First-principles data

Crystal  Case  Functional  Sb 5p contribution to the hole orbital after ionisation without geometry relaxation [%]  H 1s contribution to the hole orbital after ionisation without geometry relaxation [%]  O 2p contribution to the hole orbital after ionisation without geometry relaxation [%]  Sb 5s contribution to the hole orbital after ionisation without geometry relaxation [%]  C 2p contribution to the hole orbital after ionisation without geometry relaxation [%]  r_rms of the orbital vacated on vertical ionisation [Å]
gaseous SbH2(OSiMe3)  name: dihydrido(trimethylsiloxo)antimony  ωB97M-V//ωB97X-D3(BJ)  46  17  15  14  4  1.9